With DFT (PBEsol), we obtain for Ni substituting for Pd in YPt5Pd2 [Pbam] (1 in 8) a substitution energy of 0.38 eV.
Calculations on the point defect Bi_Sb in cubic Ni3Sb [#223] (substituted fraction x = 1/8) with PET-MAD-S 1.6 (machine-learned potential) yield a substitution energy of 1.12 eV.
With r2SCAN meta-GGA, we obtain for the point defect Zr_Ta in tetragonal Ta2MgO6 [#136] (substituted fraction x = 1/8) (remark: doubtful) a substitution energy of 1.28 eV.
Calculations on the point defect Al_Ga in hexagonal GaRhMg2 [#194] (substituted fraction x = 1/8) with r2SCAN meta-GGA yield a substitution energy of -0.09 eV.
Calculations on the point defect Zn_Mg (next to 6 Mg and 8 Sc) in orthorhombic AlSc6Mg5 [#65] (substituted fraction x = 1/15) with r2SCAN meta-GGA yield a substitution energy of -0.52 eV.
With SevenNet-l3i5 (machine-learned potential), we obtain for the point defect Ta_Ca (site 3 of 3) in trigonal Cu4Ca3Sr [#156] (substituted fraction x = 1/12) a substitution energy of 2.82 eV.
With r2SCAN meta-GGA, we obtain for the point defect Mg_Cu in stannite-type SnCdCu2Te4 (substituted fraction x = 1/8) a substitution energy of -1.05 eV.
Calculations on the point defect I_Te (site 1 of 3) in trigonal V2Mo2S5Te3 [#156] (substituted fraction x = 1/9) with r²SCAN+rVV10 yield a substitution energy of 0.40 eV.
Calculations on Li substituting for Ag (10-fold site) in SrAg8Ga4 [P-1] (1 in 16) with DFT (PBEsol) yield a substitution energy of -0.46 eV.
Calculations on Ta substituting for W (10-fold site) in WAl4 [Cm] (1 in 6) with DFT (PBEsol) yield a substitution energy of 0.19 eV.
With PET-OMat-S (machine-learned potential), we obtain for the point defect Y_La (site 2 of 3) in rhombohedral La2O3 [#148] (substituted fraction x = 1/12) a substitution energy of -0.24 eV.
With HSE06 hybrid DFT, we obtain for the point defect Se_Sb in hexagonal Sr3BSbO3 [#194] (substituted fraction x = 1/6) (remark: doubtful: it includes the strain energy of another functional's geometry) a substitution energy of 0.08 eV.
With r²SCAN+rVV10, we obtain for the point defect Ge_Hg in zinc-blende HgTe (substituted fraction x = 1/16) a substitution energy of 1.09 eV.
With rev-vdW-DF2, we obtain for the point defect Sb_Sc in tetragonal ZrScN2 [#123] (substituted fraction x = 1/8) (remark: doubtful: it includes the strain energy of another functional's geometry) a substitution energy of 7.59 eV.
Calculations on the point defect Ta_Nb (6-fold site) in triclinic NbSeO5 [#1] (substituted fraction x = 1/4) with PET-OMAD-S (machine-learned potential) yield a substitution energy of -0.65 eV.
With HSE06 hybrid DFT, we obtain for the point defect I_Br (1-fold site) in tetragonal Rb2TeBr6 [#87] (substituted fraction x = 1/24) (remark: doubtful: it includes the strain energy of another functional's geometry) a substitution energy of 0.41 eV.